Calculated properties

GGA-PBEsol run on trigonal VCr2SiC4 in P3m1 finished: elastic stiffness constant C33 = 268.9 GPa, elastic stiffness constant C44 = 63.59 GPa, ν_H = 0.363, longitudinal acoustic velocity (polycrystalline average) = 8.185 km s⁻¹, aggregate shear-wave velocity V_S = 3.799 km s⁻¹, Debye characteristic temperature from elastic data = 586.3 K
rVV10 run on rhombohedral Sc2N in R-3m finished: elastic stiffness constant C33 = 198.5 GPa, elastic stiffness constant C44 = 22.92 GPa, ν_H = 0.296, longitudinal acoustic velocity (polycrystalline average) = 6.833 km s⁻¹, aggregate shear-wave velocity V_S = 3.681 km s⁻¹, Debye characteristic temperature from elastic data = 483.6 K
GGA-PBEsol run on ScLa2Ga3 in P4/mmm finished: elastic stiffness constant C33 = 101.3 GPa, elastic stiffness constant C44 = 46.89 GPa, ν_H = 0.289, longitudinal acoustic velocity (polycrystalline average) = 4.111 km s⁻¹, aggregate shear-wave velocity V_S = 2.240 km s⁻¹, Debye characteristic temperature from elastic data = 261.8 K
GGA-PBEsol run on Hf5Ni in P4/mmm finished: elastic stiffness constant C33 = 156.4 GPa, elastic stiffness constant C44 = 65.83 GPa, ν_H = 0.310, longitudinal acoustic velocity (polycrystalline average) = 3.773 km s⁻¹, aggregate shear-wave velocity V_S = 1.978 km s⁻¹, Debye characteristic temperature from elastic data = 245.0 K